First-principles data

Compound & Symmetry & System & Method & Remark & Result & expt. \\
\hline
C36 NbZn2 & P6_3/mmc & (10-10)-oriented surface & r2SCAN & - & work function Φ 4.33 eV & - \\
ilmenite-type zinc metastannate & R-3 & (0001)-oriented surface & r2SCAN & - & surface energy 0.55 J/m^2 & - \\
CuAl2-type Ta2Ni & - & - & r2SCAN & - & calculated band gap Eg 0.00 eV & band gap 0 eV (C16, a metal, no gap) \\
ZrTaN & P4/nmm & - & r2SCAN with the coupling to phonons & - & electronic specific heat coefficient γ calculated with r2SCAN 4.63 mJ/(mol K²) & - \\
ScMoSi & P-62m & (10-10) surface & r2SCAN & - & surface energy 2.06 J/m^2 & - \\
alpha-germanium telluride & - & - & rev-vdW-DF2 & - & D_calc 6.03 g/cc; ΔE vs. competing phases -52 meV/atom & density 6.2 g/cm³ (approximate) \\
Sr2FePtO6 & R-3 & - & HSE06 & - & E_f -1.78 eV atom⁻¹ & - \\
Ce2Ni5Ga5 & Pmmm & - & r2SCAN & - & E_f -0.54 eV atom⁻¹ & - \\
LuFe4Al8 & I4/mmm & - & r2SCAN & - & D_calc 5.46 g/cc; ΔE vs. competing phases -30 meV/atom; crystal binding energy relative to isolated atoms 4.35 eV atom⁻¹; total density of states (TDOS) at EF 0.45 per eV per atom & - \\
ZnNi2O3(O2) & C2/m & - & r2SCAN & the magnetic order is undecided & max. atomic moment 1.18 μB; net magnetization 0.27 T; magnitude of the spin polarization at the Fermi level 100 %; energetic preference for ferromagnetism over the lowest-lying alternative ordering 4 meV per magnetic atom & - \\
HoTiO3Cl & C2/m & (001)-oriented surface & r2SCAN+rVV10 & 4f levels left out & ionization potential 7.85 eV & - \\
Cr3BO6 & Pnma & - & r2SCAN & the magnetic order is undecided & max. atomic moment 2.31 μB; net magnetization 0.00 T; energetic preference for ferromagnetism over the lowest-lying alternative ordering -36 meV per magnetic atom & - \\